Computed values

* Zr2Co2Cu [P4/mbm]: vdW-DF2 density of states within about 0.2 eV of the Fermi energy 0.993 states/eV per atom
* HfZr2TiS8 [P2]: rev-vdW-DF2 computed VBM–CBM gap 0.45 eV
* (11-20)-oriented Ti4InSbN2 surface [P-6m2], 7.9 Å film: SCAN+rVV10 (remark: doubtful: it includes the strain energy of another functional's geometry) surface energy per unit area 1.76 J m-2
* Cd3ZnS2Te2 [P3m1]: HSE06 lattice constant a 4.324 Å, unit cell dimension c 14.17 Å, calculated density 5.226 g cm⁻³, avg. NN distance rNN 2.551 Å, separation of the closest pair of atoms 2.349 Å